Simulation summary

reaction Ti(CH3CH(CH3)O)3(CH3C(CH3)O)* → Ti(CH3CH(CH3)O)3* + CH3C(CH3)O* on Al-terminated γ-TiAl(110) / r2SCAN+rVV10//rev-vdW-DF2 (remark: the same calculation in rev-vdW-DF2 missed its lab check; the barrier may be too low, as DFT didn't follow the whole path; the slab's lower magnetic state isn't used) / activation barrier from the adsorbed reactant: 1.19 eV
the reaction Mo(NH2)I4* → Mo(HI)(NH)I3* on Mo/N-terminated β-Mo2N(001) / rev-vdW-DF2 (remark: this method missed its lab check; only an estimate, as no saddle converged) / activation barrier from the adsorbed reactant: 1.72 eV
Al(CH3CH(CH2)CH3)I* → Al(CH3CH(CH2)CH3)* + I* on Al-terminated Al3Ti(110) / optB88-vdW//rev-vdW-DF2 (remark: the same calculation in rev-vdW-DF2 missed its lab check; the top lies below the separated reactants or products) / activation barrier from the adsorbed reactant: 0.09 eV
the reaction AlI* → Al* + I* on Mo(110) / RPBE//rev-vdW-DF2 / activation barrier from the adsorbed reactant: 0.01 eV / energy of the transition state relative to the gas-phase reactant: -2.38 eV
the reaction Hf(NH2)Cl3* → Hf(HCl)(NH)Cl2* on Hf/N-terminated HfN(100) / RPBE//rev-vdW-DF2 (remark: the program warned about an electronic state; the top lies below the separated reactants or products) / activation barrier from the adsorbed reactant: 2.76 eV
splitting off of C from adsorbed CCC, leaving adsorbed C2, on Si-terminated tetragonal WSi2(112) / RPBE//rev-vdW-DF2 (remark: the surface itself rearranges) / activation barrier from the adsorbed reactant: 1.98 eV
dissociation of adsorbed BH3 into adsorbed BH2 and H on W(110) / rev-vdW-DF2 (remark: this method missed its lab check) / activation barrier from the adsorbed reactant: 0.40 eV / energy of the transition state relative to the gas-phase reactant: -2.76 eV
dissociation of adsorbed HCOOH into adsorbed COOH and H on Ru(0001) / rev-vdW-DF2 (remark: this method missed its lab check) / activation barrier from the adsorbed reactant: 0.22 eV / energy of the transition state relative to the gas-phase reactant: -0.62 eV
TiI₄* → TiI₃* + I* on Si/Ti-terminated Ti₅Si₃(0001) / r2SCAN+rVV10//rev-vdW-DF2 (remark: the same calculation in rev-vdW-DF2 missed its lab check; run without spin, with rev-vdW-DF2's change with spin added; the program warned about an electronic state; the barrier may be far too high, as the path may not begin at the reactant's lowest pose; it probably has a faster way to split) / activation barrier from the adsorbed reactant: 0.79 eV / energy of the transition state relative to the gas-phase reactant: -2.96 eV
reaction Ni(tmeda)Cl2* → Ni(CH3N(CH2)CH2CH2N(CH3)CH3)Cl2* + H* on Ni/Si-terminated NiSi(111) precovered with 2.6 Si per nm², 1.54 nm² cell, tmeda: tetramethylethylenediamine / RPBE//rev-vdW-DF2 (remark: an adsorbed state may be short-lived; may be bound too weakly, as this method favours another spin) / activation barrier from the adsorbed reactant: 1.91 eV
the reaction CH3NC(CH3)(O)NCH3* → CH3NC(CH3)O* + CH3N* on Ni(111) / rev-vdW-DF2 (remark: this method missed its lab check) / activation barrier from the adsorbed reactant: 0.28 eV
scission of surface-bound CHC(O)CCHCHC into surface-bound CCHCHCCO and CH on Rh(211) / r2SCAN+rVV10//rev-vdW-DF2 (remark: the same calculation in rev-vdW-DF2 missed its lab check; the slab's lower magnetic state isn't used) / activation barrier from the adsorbed reactant: 1.09 eV